DFT results

With r2SCAN+U, we obtain for TlFe3C4O12 (C2) a hole mass along the b-axis of 31 m0 and a hole effective mass at 8 degrees from the crystallographic a direction of 42 m0.

With r2SCAN+rVV10, we obtain for NaErMgCl6 (P-31c) a hole effective mass in the ab plane of 15 m0 and a c-axis hole effective mass of 1.2 m0.

Calculations on K3NaO(NO2)2 (Immm) with r²SCAN yield a hole mass along the b-axis of 0.90 m0.

With r²SCAN, we obtain for cesium silver magnesium fluoride (Cs2AgMgF6) (P4/mmm) a hole effective mass in the ab plane of 1.8 m0 and a c-axis hole effective mass of 33 m0.

Calculations on arsenious oxide (As2O3) (P4_2/n) with r2SCAN+rVV10 yield a hole effective mass in the ab plane of 3.0 m0 and a c-axis hole effective mass of 5.5 m0.

With r2SCAN+rVV10, we obtain for NaAg2SbS4 (I-42m) a hole effective mass in the ab plane of 1.2 m0 and a c-axis hole effective mass of 0.71 m0.

With r²SCAN, we obtain for SrYbF5 (C2/c) a hole mass along an axis tilted 4° from [10−1] of 46 m0.

With r²SCAN, we obtain for Hg6Si2O7 (C2/m) a c-axis hole effective mass of 0.40 m0 and a hole mass along the b-axis of 1.2 m0.

With r2SCAN+rVV10, we obtain for cesium silver aluminum chloride (CsAgAl2Cl8) (P-3) a hole effective mass in the ab plane of 6.0 m0 and a c-axis hole effective mass of 23 m0.

With r²SCAN, we obtain for Bi2SiO5 (Pnma) a hole mass along the b-axis of 0.54 m0 and a hole effective mass along a of 6.2 m0.

Calculations on barium manganese platinum oxide (BaMnPtO6) (P312) with r²SCAN yield a hole effective mass in the ab plane of 6.5 m0.

With r2SCAN+rVV10, we obtain for Rb2TmYTe4 (P2/m) a hole effective mass along a of 0.38 m0, a hole mass along the b-axis of 0.38 m0 and a mh* (⊥ ab plane) of 2.6 m0.

With r2SCAN+rVV10, we obtain for C14H10F2O4S2 (P-1) a mh* along [101] of 4.1 m0 and a hole effective mass at 23 degrees from the crystallographic a direction of 20 m0.

With r2SCAN+rVV10, we obtain for magnesium mercury chloride (MgHg2Cl6) (P-1) a hole mass along an axis tilted 18° from [1−10] of 0.91 m0, a hole mass along an axis tilted 22° from [111] of 2.6 m0 and a hole mass along an axis tilted 12° from [11−1] of 7.4 m0.

Calculations on magnesium palladium oxide (Mg2PdO4) (Imma) with r²SCAN yield a hole effective mass along a of 1.1 m0, a c-axis hole effective mass of 1.7 m0 and a hole mass along the b-axis of 8.8 m0.

With r²SCAN, we obtain for lithium rhenium oxide (Li3ReO4) (P2/c) a hole mass 6° off the c-axis of 0.51 m0, a hole eff. mass (6° from bc-plane normal) of 2.6 m0 and a hole mass along the b-axis of 2.8 m0.

With r²SCAN, we obtain for radium palladium fluoride (RaPdF4) (Cmc2_1) a c-axis hole effective mass of 3.1 m0.

Calculations on K3Pa2PuSe6 (C2/m) with r2SCAN+rVV10 yield a hole mass along the b-axis of 1.9 m0 and a hole effective mass along a of 2.0 m0.

Calculations on cesium thallium arsenide (CsTlAs) (C2/m) with r2SCAN+rVV10 yield a hole mass 11° off the c-axis of 0.22 m0, a hole mass along the b-axis of 0.66 m0 and a hole eff. mass (11° from bc-plane normal) of 4.2 m0.

With r2SCAN+rVV10, we obtain for C5H3N3 (P2_12_12_1) a c-axis hole effective mass of 11 m0, a hole effective mass along a of 22 m0 and a hole mass along the b-axis of 22 m0.

With r²SCAN, we obtain for olivine-type cadmium orthogermanate (Pnma) a hole mass along the b-axis of 1.1 m0, a c-axis hole effective mass of 4.2 m0 and a hole effective mass along a of 7.4 m0.

Calculations on sodium rhodium iridium sulfide (Na4Rh3IrS8) (R-3m) with r²SCAN yield a hole effective mass in the ab plane of 1.5 m0 and a c-axis hole effective mass of 1.6 m0.

With r2SCAN+rVV10, we obtain for Cs2TcCl5F (I4mm) a hole effective mass in the ab plane of 7.9 m0 and a c-axis hole effective mass of 4.3 m0.

Calculations on aluminum tin oxide (Al2SnO5) (Cmcm) with r²SCAN yield a c-axis hole effective mass of 1.6 m0, a hole effective mass along a of 3.8 m0 and a hole mass along the b-axis of 4.8 m0.

Calculations on palladium scandium fluoride (PdScF6) (P-1) with r²SCAN yield a hole mass along an axis tilted 22° from [1−10] of 8.2 m0 and a hole mass 5° off the c-axis of 24 m0.

Calculations on Rb4HCl2F (P2/m) with r2SCAN+rVV10 yield a hole mass along the b-axis of 3.4 m0 and a hole mass along an axis tilted 5° from [10−1] of 16 m0.

With r2SCAN+rVV10, we obtain for Ga2NpF6 (P-3m1) a hole effective mass in the ab plane of 0.77 m0 and a c-axis hole effective mass of 5.0 m0.

With r²SCAN, we obtain for LaMoN3 (R3c) a hole effective mass in the ab plane of 1.3 m0 and a c-axis hole effective mass of 1.3 m0.

Calculations on AcTeI (Pmmn) with r2SCAN+rVV10 yield a hole mass along the b-axis of 0.16 m0 and a hole effective mass along a of 1.4 m0.

With r2SCAN+rVV10, we obtain for VYSe2S2 (P-1) a hole effective mass at 12° from the b axis of 0.55 m0, a hole mass along an axis tilted 7° from [101] of 2.4 m0 and a hole mass along an axis tilted 17° from [10−1] of 4.5 m0.

Calculations on rubidium palladium fluoride (Rb2PdF4) (P4/mmm) with r²SCAN yield a c-axis hole effective mass of 0.65 m0.

With r2SCAN+U, we obtain for Ce2O2IBr (P4mm) a hole effective mass in the ab plane of 9.4 m0.